First-principles data

- orthorhombic PdCa3N (Pnma, no. 62), (100) face: r2SCAN meta-GGA specific surface energy 0.77 J m⁻²
- orthorhombic WMg3N4 (Pmn2_1, no. 31), (110) face: r2SCAN meta-GGA specific surface energy 1.28 J m⁻²
- tetragonal Cu2Mg4La (P4_2/mnm, no. 136), (301) face: r2SCAN meta-GGA specific surface energy 1.00 J m⁻²
- orthorhombic ZnLa3O (Imma, no. 74), (101) face: r2SCAN+rVV10 specific surface energy 1.04 J m⁻²
- tetragonal Zn12Er (I4/mmm, no. 139), (112) face: r2SCAN meta-GGA specific surface energy 1.15 J m⁻²
- Ti2CuSi2 (P4/mbm), (301) surface: r2SCAN meta-GGA specific surface energy 1.92 J m⁻²
- cubic PdZr2 (Fd-3m, no. 227), (110) face: r2SCAN+rVV10 specific surface energy 2.01 J m⁻²
- trigonal Be2CaN2 (P-3m1, no. 164), (20-21) face: r2SCAN meta-GGA specific surface energy 0.89 J m⁻²
- orthorhombic La2Te2S (Pnma, no. 62), (100) face: r2SCAN+rVV10 specific surface energy 0.68 J m⁻²
- CdTi2O5 (Cmcm), (110) surface: r2SCAN meta-GGA specific surface energy 0.84 J m⁻²
- β-CrPO4 (Cmcm), (111) surface: r2SCAN+U+rVV10 specific surface energy 1.45 J m⁻²
- monoclinic CuLaS2 (P2_1/c, no. 14), (11-1) face: r2SCAN meta-GGA specific surface energy 0.47 J m⁻²